First-principles data

monoclinic ordered W0.5Mo0.5O3 (P21/m), biaxially strained by +2% in the (001) plane by rVV10 -> reciprocal of the direction-averaged inverse hole effective mass 1.827 m_0, total energy per atom referenced to zero strain 7.986 meV atom⁻¹, mean in-plane stress σ∥ (positive = tensile) 4.766 GPa
Ti3AlN4 (R-3m) by DFT-LDA -> formation energy per atom -2.07 eV per atom